DFT results

When WAl₃ in I4/mmm is calculated with PET-OMat-S (machine-learned potential), the formation energy is -0.13 eV/atom.

When ZrTa₂Se₄Te₂ in P3m1 is calculated with rev-vdW-DF2, the formation energy is -0.79 eV/atom.

When Ge5SnS5Se in Pm is calculated with PET-OMat-S (machine-learned potential), the formation energy is -0.25 eV/atom.

We ran r2SCAN on Au4Sn in I4/m and found that its formation energy is 0.00 eV/atom.

We ran LDA on TiPtAu in I4mm (remark: doubtful: it includes the strain energy of another functional's geometry) and found that its formation energy is -0.74 eV/atom.

We ran r2SCAN on Cd₂Zn₄S₅Te in P3 and found that its formation energy is -0.84 eV/atom.

We ran WC on TiPtNi₂Si₄ in Pm and found that its formation energy is -0.52 eV/atom.

We ran MS1 on Ga3NAs2 in P3m1 (remark: doubtful: it includes the strain energy of another functional's geometry) and found that its formation energy is -0.09 eV/atom.

When InAlCl₆ in C2 is calculated with r2SCAN+D3(BJ), the formation energy is -1.62 eV/atom.

We ran MS0 on Rb₂NaZnF₆ in Fm-3m and found that its formation energy is -2.43 eV/atom.

When GaAl4P4Bi in R3m is calculated with HSE06 (remark: doubtful: it includes the strain energy of another functional's geometry), the formation energy is -0.46 eV/atom.

When NaCd2AlTe4 in I-42m is calculated with PBEsol, the formation energy is -0.48 eV/atom.

When Hf₅In₂Sn in I4/mmm is calculated with OFR2 (remark: doubtful: it includes the strain energy of another functional's geometry), the formation energy is -0.27 eV/atom.

When Fe₅Ga in Cmmm is calculated with PBEsol, the formation energy is -0.07 eV/atom.

We ran GAM on PuSi in Fm-3m (remark: not the ground state) and found that its formation energy is 0.43 eV/atom.

When NbAg₂ in Immm is calculated with MACE-MPA-0 (machine-learned potential), the formation energy is 0.26 eV/atom.

We ran HSE06 on LuRu2GeC in Cmcm and found that its formation energy is -0.56 eV/atom.

We ran PET-OMat-S (machine-learned potential) on MgV2B6 in P6/mmm and found that its formation energy is -0.49 eV/atom.

When La₂GaTe in P4/mmm is calculated with PBEsol, the formation energy is -1.00 eV/atom.

We ran r2SCAN on FeCo5Zn2 in I4/mmm and found that its formation energy is -0.05 eV/atom.

We ran LDA on BaAsTe₂F in C2/m (remark: doubtful: it includes the strain energy of another functional's geometry) and found that its formation energy is -1.49 eV/atom.

We ran BEEF-vdW on Nb₂CrSi₆ in C222 and found that its formation energy is -0.42 eV/atom.

When Nb6GeSb in Pm-3 is calculated with MACE-MPA-0 (machine-learned potential), the formation energy is -0.30 eV/atom.

When Ni₄PdAgIn₆ in P2/m is calculated with PBEsol, the formation energy is -0.20 eV/atom.